In$_2$O$_3$ [P2$_1$/c, monoclinic] (spin-restricted) was studied in r2SCAN, where its E$_f$ equals -1.81 eV/atom. In experiments on In2O3 (bixbyite, Ia-3), the formation enthalpy is -926 kJ/mol, or -1.92 eV/atom.
CsCdAlAs$_2$ [Pnma, orthorhombic] was studied in HSE06+D3, where its E$_f$ equals -0.49 eV/atom.